DFT results

AlIrRuHf [F-43m, No. 216] by r2SCAN -> enthalpy of formation -1.08 eV atom⁻¹
K4Ca2Cd2Bi3Sb [Fmm2] by r2SCAN -> enthalpy of formation -0.72 eV atom⁻¹
CdSiN2 [I-42d, No. 122] by WC -> enthalpy of formation -0.63 eV atom⁻¹
Lu2NS [R3m, No. 160] by PBEsol -> enthalpy of formation -1.91 eV atom⁻¹
Al6Ti [C2/m, No. 12] by MACE-MPA-0 (machine-learned potential) -> enthalpy of formation -0.11 eV atom⁻¹
AgCu2Au [Pmmm, No. 47] by r²SCAN+rVV10 (remark: doubtful: it includes the strain energy of another functional's geometry) -> enthalpy of formation 0.02 eV atom⁻¹
HgCdBeTe3 [P3m1, No. 156] by LDA -> enthalpy of formation -0.22 eV atom⁻¹
Mg5S2Te3 [I-4m2] by SCAN+rVV10 -> enthalpy of formation -1.22 eV atom⁻¹
Au2LaSi2 [I4/mmm, No. 139] by vdW-DF2 -> enthalpy of formation -0.45 eV atom⁻¹
Ti2Ta2SeS [Imma] by HSE06+D3(BJ) -> enthalpy of formation -1.02 eV atom⁻¹
LiCdPSe4 [I-4] by PBEsol -> enthalpy of formation -0.46 eV atom⁻¹
BaSrCa2Cu [P4/mmm] by PBEsol+D3(BJ) -> enthalpy of formation 0.06 eV atom⁻¹
Ti2GeSi3 [Cm, No. 8] by r2SCAN -> enthalpy of formation -0.30 eV atom⁻¹
BeCaGe [F-43m, No. 216] by r2SCAN -> enthalpy of formation -0.11 eV atom⁻¹
GaNiPd [P4/nmm, No. 129] by r²SCAN+rVV10 -> enthalpy of formation -0.45 eV atom⁻¹
HgCd2STe2 [P3m1, No. 156] by PBEsol+D3(BJ) -> enthalpy of formation -0.28 eV atom⁻¹
VNbCN [R-3m] by PBEsol -> enthalpy of formation -0.85 eV atom⁻¹
ZnCd5Te2S2Se2 [Cm, No. 8] by LDA (remark: doubtful: it includes the strain energy of another functional's geometry) -> enthalpy of formation -0.48 eV atom⁻¹
SnAlSe2 [I4/mcm, No. 140] by AM05 -> enthalpy of formation -0.56 eV atom⁻¹
SnNb4C2P [P-6m2, No. 187] by TM -> enthalpy of formation -0.77 eV atom⁻¹
FeSr2O2Cl2 [I4/mmm, No. 139] by PBEsol -> enthalpy of formation -2.22 eV atom⁻¹
Hg3CdTe3Se [Cm, No. 8] by PET-OMat-S (machine-learned potential) -> enthalpy of formation -0.25 eV atom⁻¹
TiGe [P2_13, No. 198] by HSE06 -> enthalpy of formation -0.48 eV atom⁻¹
MgAsTe [Pmn21] by r2SCAN -> enthalpy of formation -0.39 eV atom⁻¹
Al3PAsSb [Cm, No. 8] by HSE06 -> enthalpy of formation -0.52 eV atom⁻¹
CoFeNbSi [F-43m, No. 216] by LDA (remark: doubtful: it includes the strain energy of another functional's geometry) -> enthalpy of formation -0.44 eV atom⁻¹
CsRbNa2S2 [P4mm] by LDA -> enthalpy of formation -1.20 eV atom⁻¹
BiAgK2Rb3Sb [R3m, No. 160] by PET-OMAD-S+D3(BJ) (machine-learned potential) -> enthalpy of formation -0.38 eV atom⁻¹
InAg4Au [P3m1, No. 156] by HSE06 -> enthalpy of formation 0.01 eV atom⁻¹
Heusler SnPd2Lu by OFR2 -> enthalpy of formation -0.86 eV atom⁻¹
In3BO3 [P6_3/m, No. 176] by PBEsol -> enthalpy of formation -1.36 eV atom⁻¹
Pb4AsI5 [C2/m, No. 12] by PBEsol -> enthalpy of formation -0.63 eV atom⁻¹